We ran r2SCAN+rVV10 on TaCl₅ adsorbed on bare hexagonal La₂O₃(0001) (coverage 0.83 × 10¹⁴ cm⁻², molecular state) and found that its length of the shortest adsorbate-to-surface Cl-La bond is 3.18 Å, its length of the shortest adsorbate-to-surface Ta-O bond is 1.88 Å and its largest Δr(Ta–Cl) upon adsorption is 0.182 Å.